compound  case  theory  remark  result
interstitial H atom in the vicinity of the a-Hf0.5Zr0.5O2/a-SiO2 interface  4.5 Å from interface 1 in a-Hf0.5Zr0.5O2, bonded to 1 O for q = +2 and to 1 Hf + 1 Zr for q = -2, E_F at the VBM of a-Hf0.5Zr0.5O2, relative to H2 molecules  hybrid DFT (HSE06)  one site in one model; the H stays a proton, with its electrons on the stack's own atoms; not checked against measurements  formation energy (charge 0) 1.66 eV
CH2C(C)CC(CH)CH2 adsorbed on the Ru(10-15) surface  -  r2SCAN+rVV10//rev-vdW-DF2  the same calculation in rev-vdW-DF2 missed its lab check  formation energy (against CH4(g) and H2(g)) 6.67 eV
cyclo-C(O)CCHCH2CCHCHCH2 adsorption structure on Rh(211)  -  optB88-vdW//rev-vdW-DF2  the same calculation in rev-vdW-DF2 missed its lab check  formation energy (against H2O(g), CH4(g) and H2(g)) 7.94 eV
substitutional Cl at the O site in low-density amorphous InGaZnO4 (ρ = 5.24 g/cm³)  O position with first-shell Ga at 1.86, 1.90 Å and Zn at 2.03, 2.27 Å in the undefected host, E_F at the CB minimum, (1/2)Cl2 and (1/2)O2 as energy references  hybrid DFT (HSE06)  a learned potential made the glass; not checked against measurements; one site in one model  formation energy (charge +1) 2.15 eV
CH adsorbate on (021)-oriented C49 TiSi2 terminated by its Si plane (lattice constants a < c < b)  -  r2SCAN+rVV10//rev-vdW-DF2  the same calculation in rev-vdW-DF2 missed its lab check  formation energy (against CH4(g) and H2(g)) 0.67 eV
CH2CHCH adsorbed on Mo(110) already carrying 9.1 O adatoms per square nanometre  surface cell area 1.75 nm²  RPBE//rev-vdW-DF2  the same calculation in rev-vdW-DF2 missed its lab check on clean surfaces  formation energy (against CH4(g) and H2(g)) 3.84 eV
H atom adsorbed on IrSi(011), Si-terminated, in the setting with b < a < c  -  r2SCAN+rVV10//rev-vdW-DF2  the same calculation in rev-vdW-DF2 missed its lab check  formation energy (against H2(g)) -0.53 eV
H_i near the SiO2/4H-SiC interface, polar (0001) and (000-1) faces  1.1 Å into the amorphous SiO2 from interface 2, the C face, (000-1), of 4H-SiC against SiO2, bonded to 1 O at charge +1, bonded to 1 O at charge -1, Fermi level at the VBM of 4H-SiC, against H2 molecules  DFT (r2SCAN)  one site in one model; probably a metastable form; the H stays a proton, with its electrons on the stack's own atoms; its depth differs with its charge; not checked against measurements  formation energy (charge -1) 0.27 eV
interstitial O in amorphous In-Ga-Zn oxide (In:Ga:Zn = 2:1:1)  at a site where it rests at charge 0 as a peroxide ion, with O bonded to In at 2.25 Å, In at 2.30 Å, In at 2.63 Å, and O bonded to In at 2.18 Å, In at 2.29 Å, In at 2.30 Å, Fermi level at the conduction band minimum, against ½O2  HSE06 (relaxed in HSE06)  a learned potential made the glass; not checked against measurements, and a related check on crystals missed; one site in one model; includes a lasting rearrangement of the glass  formation energy (charge 0) 1.05 eV; formation energy (charge -1) 0.38 eV; formation energy (charge -2) -1.06 eV
Ru(CH3C(CH2)C(CH2)CH2) adsorbed on Ru/Si-terminated CsCl-type RuSi(110)  -  optB88-vdW//rev-vdW-DF2  the same calculation in rev-vdW-DF2 missed its lab check  formation energy (against Ru(s), CH4(g) and H2(g)) 5.61 eV
CuO(acac)* on Cu(111)  acac: acetylacetonate  optB88-vdW//rev-vdW-DF2  the same calculation in rev-vdW-DF2 missed its lab check  formation energy (against Cu(s), CH4(g), H2O(g) and H2(g)) 5.37 eV
Ni(CO)3 on the Ni/Si-terminated NiSi(111) surface at an initial Si adatom coverage of 5.2 nm⁻²  surface cell area 1.16 nm²  r2SCAN+rVV10//rev-vdW-DF2  the same calculation in rev-vdW-DF2 missed its lab check on clean surfaces  formation energy (against Ni(s), CH4(g), H2O(g) and H2(g)) 5.60 eV
an O vacancy in amorphous Ga-Zn oxide (Ga:Zn = 2:1)  mean over 9 sites with 3 Ga around the O site, Fermi level at the conduction band minimum, against ½O2  hybrid DFT (HSE06)  a learned potential made the glass; not checked against measurements  formation energy (charge +2) 5.11 eV
CHOH(ads) on TaSi2(10-12) with Si termination  -  RPBE//rev-vdW-DF2  the same calculation in rev-vdW-DF2 missed its lab check; the surface itself rearranges  formation energy (against CH4(g), H2O(g) and H2(g)) 2.23 eV
CH2C(CH)N adsorbed on Si-terminated hexagonal MoSi2(10-11)  -  rev-vdW-DF2  this method missed its lab check  formation energy (against CH4(g), NH3(g) and H2(g)) 2.82 eV
molecular O2 at an interstitial site in a-In-Zn-O (In:Zn atomic ratio 1:3)  next to a cavity, relaxed structure at charge 0: triplet-state O2, first O not metal-bound, second O bound to Zn at 2.27 Å, E_F = E_C, O2 gas reference  DD-PBE0  a learned potential made the glass; not checked against measurements, and a related check on crystals missed; without dispersion; one site in one model  formation energy (charge 0) 1.47 eV; formation energy (charge -1) 0.21 eV
CH2 adsorbed on Ir(111) precovered with 3.9 C per nm²  1.03 nm² cell  rev-vdW-DF2  this method missed its lab check on clean surfaces; an adsorbed state may be short-lived; the search may have missed a lower arrangement of the layer  formation energy (against CH4(g) and H2(g)) 0.93 eV; change in adsorption energy from the clean surface (positive if weaker) 0.28 eV
SiClF2 adsorbed on Si-terminated MnP-type RhSi(011) (axes b < a < c)  -  optB88-vdW//rev-vdW-DF2  the same calculation in rev-vdW-DF2 missed its lab check; some starts fell apart, so it may be short-lived  formation energy (against HF(g), SiH4(g), HCl(g) and H2(g)) -4.59 eV
CH2C(O)O adsorbed on the Pt(111) surface  -  rev-vdW-DF2  this method missed its lab check  formation energy (against CH4(g), H2O(g) and H2(g)) 3.04 eV
CH2C/IrAl(110) with mixed Al/Ir termination  -  RPBE//rev-vdW-DF2  the same calculation in rev-vdW-DF2 missed its lab check  formation energy (against CH4(g) and H2(g)) 2.93 eV
O interstitial in an amorphous In-Zn mixed oxide (In:Zn = 1:2 by moles of metal)  at a site where it rests at charge 0 as a peroxide ion, with O bonded to Zn at 1.99 Å, In at 2.13 Å, Zn at 2.45 Å, and O bonded to Zn at 2.08 Å, In at 2.30 Å, In at 2.31 Å, Fermi level at the conduction band minimum, against ½O2  DD-PBE0  a learned potential made the glass; not checked against measurements, and a related check on crystals missed; one site in one model; includes a lasting rearrangement of the glass  formation energy (charge -2) -1.35 eV
CH3CH2CH2C adsorbed on the W(110) surface  -  optB88-vdW//rev-vdW-DF2  the same calculation in rev-vdW-DF2 missed its lab check  formation energy (against CH4(g) and H2(g)) 1.52 eV
Pt(cod) adsorbed on Si-terminated PtSi(011) (axes b < a < c)  cod: 1,5-cyclooctadiene  rev-vdW-DF2  this method missed its lab check  formation energy (against Pt(s), CH4(g) and H2(g)) 6.21 eV
AlCpCl adsorbed on Al/Co-terminated CoAl(110)  -  rev-vdW-DF2  this method missed its lab check  formation energy (against Al(s), CH4(g), HCl(g) and H2(g)) 1.84 eV
cyclo-CH2CHCHCHCHCH adsorption structure on Co(0001)  -  optB88-vdW//rev-vdW-DF2  the same calculation in rev-vdW-DF2 missed its lab check  formation energy (against CH4(g) and H2(g)) 4.92 eV
amorphous indium gallium zinc oxide (In:Ga:Zn = 3:1:1 in atomic ratio) with interstitial oxygen  at a site where it rests at charge 0 as a peroxide ion, with O bonded to Ga at 1.95 Å, Zn at 2.14 Å, In at 2.30 Å, and O bonded to Zn at 2.09 Å, In at 2.26 Å, In at 2.43 Å, Fermi level at the conduction band minimum, against ½O2  DD-PBE0  a learned potential made the glass; not checked against measurements, and a related check on crystals missed; a single hole may be bound too weakly; one site in one model; includes a lasting rearrangement of the glass  formation energy (charge -1) 0.26 eV
amorphous indium gallium zinc oxide (In:Ga:Zn = 1:2:1 in atomic ratio) with interstitial chlorine  site mean, E_F set to the CBM, μ = ½E(Cl2)  hybrid DFT (HSE06)  a learned potential made the glass; not checked against measurements  formation energy (charge -1) -0.90 eV
O interstitial in an amorphous In-Zn mixed oxide (In:Zn = 1:1 by moles of metal)  at a site where it rests at charge 0 as a peroxide ion, with O bonded to Zn at 2.08 Å, In at 2.18 Å, and O bonded to Zn at 1.96 Å, In at 2.19 Å, Zn at 2.36 Å, Fermi level at the conduction band minimum, against ½O2  DD-PBE0  a learned potential made the glass; not checked against measurements, and a related check on crystals missed; one site in one model  formation energy (charge 0) 1.01 eV; formation energy (charge -2) -0.92 eV
CH3C(C)NCHCHN adsorbed on Al/Ni-terminated NiAl(110)  -  rev-vdW-DF2  this method missed its lab check  formation energy (against CH4(g), NH3(g) and H2(g)) 6.15 eV
F on O's site in amorphous Ga2O3  at an O site originally bonded to Ga at 1.86 Å, Ga at 1.94 Å, Ga at 2.05 Å, Ga at 2.08 Å, Fermi level at the conduction band minimum, against ½F2 and ½O2  DD-PBE0  a learned potential made the glass; not checked against measurements; one site in one model; the ion has left its site, so it's more like an interstitial near a neutral vacancy  formation energy (charge -1) 0.00 eV
CCC adsorbed on Si-terminated NiSi2(111)  -  rev-vdW-DF2  this method missed its lab check  formation energy (against CH4(g) and H2(g)) 6.78 eV
MoNF adsorbed on Mo/N-terminated β-Mo2N(001)  -  optB88-vdW//rev-vdW-DF2  the same calculation in rev-vdW-DF2 missed its lab check  formation energy (against Mo(s), HF(g), NH3(g) and H2(g)) -1.03 eV